- α-TiAu, Y$_{Ti}$, 1 out of 16: HSE06 electronic density of states near the Fermi level (within about 0.4 eV) 0.422 states/eV per atom